DFT results

[hybrid DFT (HSE06)] Zr-Os-Sn compound ZrOs2Sn (Fm-3m) (remark: doubtful: it includes the strain energy of another functional's geometry): formation enthalpy = -0.46 eV per atom
[DFT (PBEsol)] chalcopyrite ZnSiAs2, +3.6% uniaxial strain along [001]: mean atomic volume = 21.7 A^3/atom
[DFT (PBEsol)] nickel indium phosphide Ni5InP (P4/mmm): formation enthalpy = -0.37 eV per atom
[TPSS] MgB2GeO6 (R-3): mean atomic volume = 8.8 A^3/atom